NiCo₆Ti₅ (space group Immm, no. 71) by EAM (force field) (remark: doubtful: it relaxed to a cell whose proportions differ from the given one's by over 8%) => bulk modulus 142 GPa
GaAl₃In₆P₁₀ (space group C2, no. 5) by SevenNet-0 (machine-learned potential) => bulk modulus 65 GPa
Ga₂Zn₃Ag₃ (space group C2/m, no. 12) by PET-OMAD-S (machine-learned potential) (remark: doubtful: it relaxed to a cell whose proportions differ from the given one's by over 8%) => bulk modulus 86 GPa
Pd₃TiPt₄Si₂Ge₂ (space group I4mm, no. 107) by PET-OMat-S (machine-learned potential) => bulk modulus 156 GPa
WMo8 (space group I4/mmm) by PET-OMat-S (machine-learned potential) => bulk modulus 252 GPa
Ni₃Pd₂Pt₂Fe (space group P2/m, no. 10) by MACE-MPA-0 (machine-learned potential) => bulk modulus 199 GPa
TcRbCs₂O₄ (space group I-42m, no. 121) by SG4 => bulk modulus 24 GPa
Cu₂Ir₃ (space group R-3m, no. 166) by MACE-MPA-0 (machine-learned potential) => bulk modulus 271 GPa